DFT results

r2SCAN with HSE06 band edges run on diamond-cubic Ge (space group Fd-3m), F on Ge's site (remark: further charges may be stable) finished: no. of unpaired electrons for defect charge +1 = 0.00, no. of unpaired electrons for defect charge -1 = 0.00, no. of unpaired electrons for defect charge -2 = 1, no. of unpaired electrons for defect charge -3 = 0.00
r2SCAN with HSE06 band edges run on monoclinic MgNa₂Si₅O₁₂ (space group P2/c, #13), silicon vacancy defect (Vac_Si), site 2f at 0.5 0.85 0.25 finished: no. of unpaired electrons for defect charge -3 = 1, no. of unpaired electrons for defect charge -4 = 0.00
r2SCAN with HSE06 band edges run on Ag2W2O7 (space group P-1), Nb on W's site, site 2i at 0.23 0.79 0.05 (remark: further charges may be stable) finished: no. of unpaired electrons for defect charge 0 = 1, no. of unpaired electrons for defect charge -1 = 0.00
r2SCAN with HSE06 band edges run on Y3GaS6 (space group Cmc21), Ga on S's site, site 4a at 0 0.46 0.77 (remark: further charges may be stable) finished: no. of unpaired electrons for defect charge -3 = 0.00
r2SCAN with HSE06 band edges run on cubic Y2O3 (space group Ia-3), C on O's site (remark: further charges may be stable) finished: no. of unpaired electrons for defect charge +4 = 0.00, no. of unpaired electrons for defect charge +3 = 1, no. of unpaired electrons for defect charge +2 = 2, no. of unpaired electrons for defect charge 0 = 2, no. of unpaired electrons for defect charge -1 = 1, no. of unpaired electrons for defect charge -2 = 0.00
r2SCAN+rVV10 with HSE06 band edges run on orthorhombic ThCuTlSe₃ (space group Cmcm, #63), lead dopant on a thallium site (Pb_Tl) finished: no. of unpaired electrons for defect charge +1 = 0.00, no. of unpaired electrons for defect charge 0 = 1, no. of unpaired electrons for defect charge -1 = 0.00
r2SCAN+rVV10 with HSE06 band edges run on triclinic BaAs₂F₁₂ (space group P1, #1), silicon dopant on an arsenic site (Si_As), site 1a at 0.9 0.67 0.74 (remark: further charges may be stable) finished: no. of unpaired electrons for defect charge 0 = 1, no. of unpaired electrons for defect charge -1 = 0.00
r2SCAN with HSE06 band edges run on SrLa2O4 (space group Fd-3m), Cr on La's site finished: no. of unpaired electrons for defect charge +3 = 0.00, no. of unpaired electrons for defect charge +2 = 1, no. of unpaired electrons for defect charge +1 = 2, no. of unpaired electrons for defect charge 0 = 3, no. of unpaired electrons for defect charge -1 = 4, no. of unpaired electrons for defect charge -3 = 4
r2SCAN+rVV10 with HSE06 band edges run on tetragonal BaTe₂ (space group I4/mcm, #140), iodine dopant on a tellurium site (I_Te) finished: no. of unpaired electrons for defect charge +1 = 0.00, no. of unpaired electrons for defect charge 0 = 1, no. of unpaired electrons for defect charge -1 = 0.00
r2SCAN with HSE06 band edges run on CaSnO3 (space group R-3), F on O's site (remark: further charges may be stable) finished: no. of unpaired electrons for defect charge +1 = 0.00, no. of unpaired electrons for defect charge 0 = 1
r2SCAN with HSE06 band edges run on monoclinic TiGa₄O₈ (space group C2/m, #12), gallium vacancy defect (Vac_Ga), site 4i at 0.46 0 0.29 finished: no. of unpaired electrons for defect charge -2 = 1, no. of unpaired electrons for defect charge -3 = 0.00
r2SCAN with HSE06 band edges run on C-type Sc₂O₃, iron interstitial (Feᵢ) (remark: further charges may be stable) finished: no. of unpaired electrons for defect charge +4 = 2, no. of unpaired electrons for defect charge +3 = 1, no. of unpaired electrons for defect charge +1 = 3, no. of unpaired electrons for defect charge 0 = 2
r2SCAN with HSE06 band edges run on 15R-ZnS, zinc vacancy defect (Vac_Zn), site 3a at 0 0 0 (remark: further charges may be stable) finished: no. of unpaired electrons for defect charge +2 = 0.00, no. of unpaired electrons for defect charge -1 = 1, no. of unpaired electrons for defect charge -2 = 0.00
r2SCAN with HSE06 band edges run on wurtzite ZnSe, arsenic dopant on a selenium site (As_Se) (remark: further charges may be stable) finished: no. of unpaired electrons for defect charge 0 = 1, no. of unpaired electrons for defect charge -1 = 0.00
r2SCAN with HSE06 band edges run on rhombohedral W₂Ba₃O₉ (space group R3̄c, #167), vanadium dopant on a tungsten site (remark: further charges may be stable) finished: no. of unpaired electrons for defect charge +1 = 0.00, no. of unpaired electrons for defect charge 0 = 1, no. of unpaired electrons for defect charge -1 = 0.00, no. of unpaired electrons for defect charge -2 = 1
r2SCAN with HSE06 band edges run on rhombohedral W₂Zn₂SrBa₃O₁₂ (space group R3m, #160), fluorine dopant on an oxygen site (F_O), site 9b at 0.17 0.83 0.58 (remark: further charges may be stable) finished: no. of unpaired electrons for defect charge +1 = 0.00, no. of unpaired electrons for defect charge 0 = 1
r2SCAN with HSE06 band edges run on monoclinic TaHoO₄ (space group C2/c, #15), tantalum vacancy defect (Vac_Ta) finished: no. of unpaired electrons for defect charge -5 = 0.00
r2SCAN+rVV10 with HSE06 band edges run on 2H-MoS₂, bismuth dopant on a sulfur site (Bi_S) finished: no. of unpaired electrons for defect charge 0 = 1, no. of unpaired electrons for defect charge -1 = 0.00
r2SCAN with HSE06 band edges run on monoclinic Y₃LuO₆ (space group C2, #5), nickel dopant on a lutetium site (Ni_Lu), site 2a at 0 0 0 (remark: further charges may be stable) finished: no. of unpaired electrons for defect charge +3 = 0.00, no. of unpaired electrons for defect charge +1 = 0.00, no. of unpaired electrons for defect charge -1 = 2, no. of unpaired electrons for defect charge -2 = 1, no. of unpaired electrons for defect charge -3 = 0.00
r2SCAN with HSE06 band edges run on hexagonal CuTb₃SiSe₇ (space group P6₃, #173), nitrogen dopant on a selenium site (N_Se), site 6c at 0.1 0.58 0.74 (remark: further charges may be stable) finished: no. of unpaired electrons for defect charge 0 = 1, no. of unpaired electrons for defect charge -1 = 0.00
r2SCAN with HSE06 band edges run on normal spinel TiMg₂O₄, aluminum dopant on a magnesium site (Al_Mg) (remark: further charges may be stable) finished: no. of unpaired electrons for defect charge +1 = 0.00, no. of unpaired electrons for defect charge 0 = 1
r2SCAN+rVV10 with HSE06 band edges run on triclinic Sb₂S₃ (space group P1̄, #2), tin dopant on an antimony site (Sn_Sb), site 2i at 0.39 0.37 0.83 finished: no. of unpaired electrons for defect charge +1 = 0.00, no. of unpaired electrons for defect charge 0 = 1, no. of unpaired electrons for defect charge -1 = 0.00
r2SCAN with HSE06 band edges run on monoclinic Al₂Si₂O₇ (space group C2/c, #15), antisite aluminum on the silicon sublattice (Al_Si) finished: no. of unpaired electrons for defect charge 0 = 1, no. of unpaired electrons for defect charge -1 = 0.00
r2SCAN with HSE06 band edges run on monoclinic Bi₂BaB₄O₁₀ (space group P2₁/c, #14), vanadium dopant on a bismuth site, site 4e at 0.27 0.65 0.63 finished: no. of unpaired electrons for defect charge +2 = 0.00, no. of unpaired electrons for defect charge +1 = 1, no. of unpaired electrons for defect charge 0 = 2, no. of unpaired electrons for defect charge -1 = 3, no. of unpaired electrons for defect charge -3 = 3, no. of unpaired electrons for defect charge -4 = 4
r2SCAN+rVV10 with HSE06 band edges run on monoclinic SnAl₄Se₇ (space group Pc, #7), magnesium dopant on an aluminum site (Mg_Al), site 2a at 0.5 0.07 0.0 finished: no. of unpaired electrons for defect charge +1 = 0.00, no. of unpaired electrons for defect charge 0 = 1, no. of unpaired electrons for defect charge -1 = 0.00
r2SCAN with HSE06 band edges run on monoclinic TaBiBa₂O₆ (space group C2/m, #12), titanium dopant on a tantalum site (Ti_Ta) (remark: The perfect crystal gains by a distortion that a defect or a carrier set off in another calculation, so it is probably unstable at 0 K, and these numbers are for the undistorted form) finished: no. of unpaired electrons for defect charge -1 = 0.00, no. of unpaired electrons for defect charge -2 = 1
r2SCAN+rVV10 with HSE06 band edges run on monoclinic Sr₆SeS₅ (space group C2/m, #12), sulfur vacancy defect (Vac_S), site 4g at 0 0.33 0 (remark: further charges may be stable) finished: no. of unpaired electrons for defect charge +2 = 0.00, no. of unpaired electrons for defect charge +1 = 1, no. of unpaired electrons for defect charge 0 = 0.00
r2SCAN+rVV10 with HSE06 band edges run on orthorhombic GaInS₃ (space group Cmc2₁, #36), nitrogen dopant on a sulfur site (N_S), site 4a at 0 0.28 0.24 finished: no. of unpaired electrons for defect charge +2 = 1, no. of unpaired electrons for defect charge +1 = 0.00, no. of unpaired electrons for defect charge 0 = 1, no. of unpaired electrons for defect charge -1 = 0.00
r2SCAN with HSE06 band edges run on orthorhombic Ti₃GeO₈ (space group C222, #21), antisite germanium on the titanium sublattice (Ge_Ti), site 2a at 0 0 0 finished: no. of unpaired electrons for defect charge +3 = 1, no. of unpaired electrons for defect charge +2 = 0.00, no. of unpaired electrons for defect charge +1 = 1, no. of unpaired electrons for defect charge 0 = 0.00
r2SCAN with HSE06 band edges run on monoclinic Bi₂P₄O₁₃ (space group C2/c, #15), oxygen vacancy defect (Vac_O), site 8f at 0.11 0.49 0.39 finished: no. of unpaired electrons for defect charge +2 = 0.00, no. of unpaired electrons for defect charge 0 = 0.00, no. of unpaired electrons for defect charge -1 = 1, no. of unpaired electrons for defect charge -2 = 0.00
r2SCAN+rVV10 with HSE06 band edges run on monoclinic SnCdAg₂Se₃S (space group Cm, #8), nitrogen dopant on a sulfur site (N_S) (remark: further charges may be stable) finished: no. of unpaired electrons for defect charge 0 = 1, no. of unpaired electrons for defect charge -1 = 0.00
r2SCAN with HSE06 band edges run on triclinic SrZnSnP₂O₈ (space group P1̄, #2), aluminum dopant on a zinc site (Al_Zn) finished: no. of unpaired electrons for defect charge +1 = 0.00, no. of unpaired electrons for defect charge 0 = 1, no. of unpaired electrons for defect charge -1 = 0.00